{"formula": "gold (100) surface, bare before adsorption, with 8.9 × 10¹⁴ F atoms/cm² adsorbed", "case": "A = 1.34 nm² per surface cell", "xc": "r²SCAN+rVV10", "remark": "a rebuilt layer, which a real surface needn't reach; from a provisional projection", "back-bond strength as mean ICOHP before modification, Au–Au bonds that stay intact at surface Au bonding to 1 added F [eV]": -0.70, "average back-bond ICOHP to Au after surface modification (unbroken bonds, surface Au with 1 added F) [eV]": -0.71}